Computed values

crystal; symmetry; case; method; remark; result; experiment
amorphous InGaZnO4; -; "Ga atom (bonded to 4 O; 3.02 Å from the defect) at interstitial H (charge -1; as a hydroxyl; nearest metals Zn at 2.4 Å, Zn at 2.6 Å, In at 2.8 Å, In at 2.8 Å and In at 2.9 Å)"; HSE06 on r2SCAN geometries; "such values missed their lab check; a learned potential made the glass; it may ionize in a larger cell; metals trap two of the electrons, and in HSE06 such forms are almost never as stable as charge +1"; C_Q(⁷¹Ga) 18.7 MHz; -
TiAl3; I4/mmm, No. 139; vacancy-assisted platinum migration, replacing aluminum, with an aluminum-site vacancy as its partner; optB86b-vdW on r2SCAN geometries; "not checked against measurements; the host rearranges differently round the pair and the lone vacancy"; vacancy–solute binding energy, positive for attraction 0.46 eV; -
LaRhGe3; I4mm, No. 107; geometry optimized at the r²SCAN level; LAK; -; "areal ballistic conductance for transport normal to the (001) plane 0.397 ×10¹⁵ S/m²; areal ballistic conductance for transport normal to the (100) plane 0.372 ×10¹⁵ S/m²; areal ballistic conductance for transport normal to the (110) plane 0.366 ×10¹⁵ S/m²; areal ballistic conductance for transport normal to the (101) plane 0.386 ×10¹⁵ S/m²; areal ballistic conductance for transport normal to the (111) plane 0.375 ×10¹⁵ S/m²"; -
the aqueous conversion of [Al(C6H5O2)(H2O)4]²⁺ (octahedral, singlet, ligand bound by 1 phenolic O and 1 phenolic OH, protonated at coordinated phenolic O) to [Al(C6H5O2)(H2O)5]²⁺ (octahedral, singlet, ligand bound by 1 phenolic O, protonated at phenolic O); -; "balanced by liquid water; ligand, in any protonation state: catecholate"; r2SCAN-D4/SMD//B3LYP-D4 with no outer waters; not checked against measurements; standard Gibbs energy change at 25 °C 4.2 kJ/mol; -
saddle point for the gas-phase MoO2Cl2 + Si2Cl6 → MoO2(SiCl3)Cl + SiCl4 silylation reaction; -; on the singlet potential energy surface; ωB97X-D3(BJ); -; "length of the Mo-Cl bond being cleaved 2.52 Å; Mayer bond order (MBO) of the Mo–Cl bond being broken 0.57; breaking-bond distance r(Si–Si) 2.62 Å; Mayer bond order (MBO) of the Si–Si bond being broken 0.55; Mo···Si separation in the nascent bond 2.85 Å; Mayer's bond order for the nascent molybdenum-silicon bond 0.34"; -
adsorbate-free Mo(110); -; "surface Mo atom (bonded to 10 Mo, and to In of the adsorbate; level with the adsorbate-free surface's top heavy atom; one of 4 alike) beside reacted InMe3 (split into CH3In (on Mo) and 2 × CH3 (on Mo)), coverage 0.89 × 10¹⁴ cm⁻²"; PBEsol ΔSCF on r2SCAN+rVV10 geometries; "its lab check passed, but had no case like this; other products may be lower"; "BE(Mo 3d5/2) relative to the Fermi edge with single-line experimental calibration 227.57 eV; EB(Mo 3d5/2) − EB(substrate Mo 3d5/2) -0.33 eV"; -
gaseous ZrF(NMe2)⁻; -; doublet, anion of: (dimethylamido)fluorozirconium; ωB97X-D3(BJ); -; zero-point vibrational energy (ZPVE) 2.234 eV; -
Si atom adsorbed on Ru(0001) at a Si precoverage of 15.7 nm⁻²; -; cell cross-section 1.02 nm^2; r2SCAN+rVV10//rev-vdW-DF2; "the same calculation in rev-vdW-DF2 missed its lab check on clean surfaces; the layer is metastable"; "formation energy ΔEf with respect to gaseous SiH4 and H2 -0.65 eV; weakening of adsorption relative to the clean surface (positive if weaker) 0.65 eV"; -
threefold-coordinated Si atom bonded to two Ge and one Si close to the interface between a HfO2/SiO2 bilayer and Si0.75Ge0.25(001) epitaxially strained to Si; -; 0.6 Å into the Si0.75Ge0.25 from interface 4, the lower (001) face of Si0.75Ge0.25 against SiO2, total charge 0, reaction: Si• + H2 → Si-H + H; RPBE; "one path at one site in one model; the released atom ends up bonded, not free; an end point may not be fully relaxed; the path dips below its end; the same calculation in HSE06 missed its lab check"; "backward barrier 0.51 eV; energy of the final state relative to the initial state 0.57 eV"; -
In-Ga-Zn oxide (amorphous, 4:2:3 metal atomic ratio); -; "O atom (bonded to 1 In and 2 Ga; 3.90 Å from the defect) at interstitial H (charge +1; as a hydroxyl; nearest metals In at 2.6 Å, In at 2.6 Å, In at 2.7 Å, Ga at 2.8 Å and In at 3.0 Å)"; HSE06 on r2SCAN geometries; "such values missed their lab check; a learned potential made the glass"; ¹⁷O quadrupolar coupling constant C_Q 5.00 MHz; -
m-HfO2; -; Si_Hf center, lowest formation energy configuration for each q; DFT-r2SCAN; "the supercell may bias an open shell's anisotropy; not checked against measurements"; "change in formation energy per unit tensile biaxial strain in the (001) plane for charge state +1 with the Fermi level at the valence band maximum 216 meV/%; strain coefficient of the formation energy for uniaxial stress along [100], tension positive, charge state q = +1, EF = VBM 84 meV/%"; -
MeSO3H adsorbed on amorphous Al2O3 with 7.2 OH per nm²; -; coverage 0.90 × 10¹⁴ cm⁻², molecular state; RPBE-D3//r2SCAN+rVV10; "not checked against measurements; one small patch, and a learned potential made the glass; the surface is metastable, as it has a lower form; at best metastable, as a reacted form is lower in r2SCAN+rVV10"; adsorption energy E_ads (negative = exothermic) -1.21 eV; -
gaseous Mo(CH3O)(OH)Br2; -; -; ωB97X-D3(BJ); -; permanent electric dipole moment (μ) 2.77 D; -
hydrogen-passivated Si0.5Ge0.5(100)-(2×1) surface with a single H on every dimer atom; -; reaction Mo(CO)6 → Mo(CO)5* + CO, 1.22 nm² slab cell, gas phase at 10 Pa; transition-state theory on HSE06-D3(BJ)//r2SCAN+rVV10; "not checked against measurements; one random arrangement of the alloy"; "Arrhenius activation energy for desorption of the gaseous product at 250 °C 0.15 eV; 250 °C desorption rate constant of the gaseous product, as log10(k/s⁻¹) 12.4"; -
TaTe4; P4/mcc, No. 124; geometry optimized at the r²SCAN level; DFT-r2SCAN; without dispersion, so weakly bound layers or chains may lie too far apart; "a-axis ρ₀λ figure of merit in the constant-mean-free-path approximation 69.7 ×10⁻¹⁶ Ω m²; ρλ along the c axis at constant λ 23.3 ×10⁻¹⁶ Ω m²; ρ×λ figure of merit (constant mean free path, from the isotropic average of the conductivity tensor) 41.9 ×10⁻¹⁶ Ω m²"; -
clean tungsten (110) surface; -; "reaction HexSH → C6H13S* + H* (by C-H scission; HexSH = hexanethiol), simulation cell cross-section 1.13 nm²"; RPBE//r2SCAN+rVV10; r2SCAN+rVV10 missed its lab check on barriers; "activation energy from the adsorbed state 1.01 eV; transition-state energy relative to the separated reactants 0.34 eV"; -
Ce-doped polar orthorhombic HfO2 (Pca2₁) with Ce on 12.5% of cation sites; -; zero stress, single Hf28Ce4O64 SQS, homogeneous polarization switching via the tetragonal phase; r2SCAN+rVV10; not checked against measurements; "activation barrier for ferroelectric switching 60.5 meV per formula unit; energy of the switched state relative to the initial state, with the dopant sites unchanged 3.5 meV per formula unit; half the switched polarization along c 48.9 μC/cm²"; -
reaction Si(OH)3(SiH2CH3) + H2O → SiH3(CH3) + Si(OH)4 in aqueous solution; -; undissociated solutes at 1 mol L⁻¹ in pure water, no explicit solvent molecules; PBE0-D3(BJ)/SMD//B3LYP-D4; checked against only a few measurements; ΔG at 25 °C -113.4 kJ/mol; -
gaseous VO2Br; -; name: bromodioxovanadium; CCSD(T)//ωB97X-D3(BJ); "not checked against measurements; a large triples correction"; "vertical electron affinity 2.44 eV; E(neutral) − E(anion) at the anion's equilibrium geometry 2.98 eV"; -
decomposition SiHF3* → SiHF2* + F* over Si-terminated PtSi(011), indexed with b < a < c; -; -; harmonic transition-state theory on RPBE//rev-vdW-DF2; the reactant is unbound in this method, so this means little; "log10 of the forward rate coefficient in s⁻¹ at 200 °C 0.3; log10 of the forward rate coefficient in s⁻¹ at 300 °C 2.2; log10 of the forward rate coefficient in s⁻¹ at 400 °C 3.6"; -
(001)-oriented WSi2 surface; I4/mmm, No. 139; outer planes as cut: W/Si/Si/W at depths of 0.0/1.3/2.6/3.9 Å, axes: 3.2 × 3.2 × 7.9 Å; RPBE//rev-vdW-DF2; not checked against measurements; work function Φ 4.20 eV; WSi2 (I4/mmm): work function 4.7 eV (approximate mid-value of reported values)
gas-phase reaction InCl2(NHtBu) → InCl2 + NHtBu; -; -; a collision-limit estimate on r2SCAN-D4//PBE0-D3(BJ); not checked against measurements; "log10 of the upper limit to the high-pressure-limit rate constant (s⁻¹) at 200 °C -7.0; log10 of the upper limit to the high-pressure-limit rate constant (s⁻¹) at 300 °C -2.3; log10 of the upper limit to the high-pressure-limit rate constant (s⁻¹) at 400 °C 0.9"; -
GaAs; F-43m, No. 216; 90-degree Shockley partial, Burgers vector 1/6⟨112⟩, line along ⟨110⟩, glide plane (111), core structure: glide set, with the single-period reconstruction, dipole array with cores 20 Å apart; dielectric-dependent r2SCAN hybrid on r2SCAN geometries; "not checked against measurements; the cell has little or no gap, so it may not be converged; an electronic state is unsure"; total energy per unit length of dislocation line, E_core + Eel + ESF, As/Ga core average 0.628 eV/Å; -
oxygen vacancy near the Si4O5N2/Si(001) interface; -; 1.9 Å into the amorphous Si4O5N2 from interface 1, total charge 0, reaction: Si-Si + H2 → Si-H + H-Si; RPBE + transition-state theory with a kT/h prefactor; "one path at one site in one model; not checked against measurements"; "log10 kf (kf in s⁻¹, ZPE-corrected) at 125 °C -8.5; log10 kf (kf in s⁻¹, ZPE-corrected) at 400 °C 0.5; log10 of the backward rate constant in s⁻¹, including ZPE correction, at 125 °C -11.7; log10 of the backward rate constant in s⁻¹, including ZPE correction, at 400 °C -1.4"; -
Cu; Fm-3m, No. 225; Be_Cu center; r2SCAN + defect scattering theory; -; residual resistivity per atomic percent in the dilute limit 0.568 μΩ cm per at.%; -
SiCl(CH3)3* fragmentation step giving SiCl(CH3)2* + CH3* on an Co(0001) slab; -; -; harmonic transition-state theory on RPBE//rev-vdW-DF2; "the path may rise further; only an estimate, as no saddle converged; further bonds break past the saddle"; "common logarithm of the rate constant of the back reaction in s⁻¹ per site, at 300 °C and unit coverages -0.7; log10 γ at 300 °C, γ = reaction probability per gas-surface collision -21.3"; -
GaN:S (P6₃mc) with [S] = 9.2×10²⁰ cm⁻³ (2.08% of N sites); -; periodically repeated neutral dopants, lattice constants fixed at the undoped r2SCAN values, no SOC; DFT-r2SCAN; the same calculation in HSE06 missed its lab check; calculated doping-induced band gap change between the host-like band edges 0.022 eV; -
In-Ga-Zn oxide (amorphous, 5:1:6 metal atomic ratio); -; "In atom (bonded to 5 O; to 4 O without the defect; 3.22 Å from the defect) at interstitial H (charge -1; as a hydroxyl; nearest metals Zn at 2.4 Å, Ga at 2.5 Å, Zn at 2.6 Å, In at 2.8 Å and In at 3.0 Å)"; HSE06 on r2SCAN geometries; "such values missed their lab check, which had only other elements; a learned potential made the glass; it may ionize in a larger cell; metals trap two of the electrons, and in HSE06 such forms are almost never as stable as charge +1"; ¹¹⁵In C_Q 209 MHz; -
CO on the diamond (100) (2×1) reconstructed surface with each dimer atom capped by one H; -; coverage 0.99 × 10¹⁴ cm⁻², molecular state; ωB97M-V//r2SCAN+rVV10; not checked against measurements; adsorption energy E_ads (negative = exothermic) -0.12 eV; -
Si dangling bond backed by three C near the nitrided SiO2/4H-SiC interface on the polar faces; -; 0.7 Å into the 4H-SiC from interface 1, the Si face, (0001), of 4H-SiC against nitrided SiO2, total charge 0, reaction: Si• + HF → Si-F + H; DFT-r2SCAN; "one path at one site in one model; not checked against measurements"; "energy of the transition state with respect to the neutral dangling bond plus free HF 0.91 eV; reaction energy for infinitely separated reactants and products -0.58 eV"; -
gas-phase reaction Al(Me-amd)(CH3)2 → AlH(CH3)2 + CH3NC(CH3)NCH2; -; Me-amd: N,N'-dimethylacetamidinate; ωB97M(2)//ωB97M-V; "the same calculation in ωB97M-V missed its lab check on main-group barriers; the saddle lies below the separated products; a bond opens before this saddle, over an unknown barrier"; activation enthalpy of an individual reaction step at 298 K 201.9 kJ/mol; -
one Al atom on suspended single-layer 1H-MoSe2 with two adjacent Se2 double vacancies, each an empty column; -; -; r2SCAN+rVV10; "not checked against measurements; a trap on the path costs more to leave; leaving the opening costs more"; penetration barrier through the sheet from the landing site 0.00 eV; -